Computed values

Cd2InPaO6 in R3 | r2SCAN | average Bader charge of Cd 1.30 e | average Bader charge of In 2.00 e | average Bader charge of Pa 2.95 e | average Bader charge of O -1.26 e
tetragonal TiVAl2 in I4/mmm | r2SCAN | formation energy from the elements -0.38 eV atom⁻¹
K2HgBrCl3 in R-3m | r²SCAN+rVV10 | formation energy from the elements -1.55 eV atom⁻¹
orthorhombic Bi(HSeO3)(SeO3) in Cmc2_1 | r²SCAN+rVV10 | formation energy from the elements -1.00 eV atom⁻¹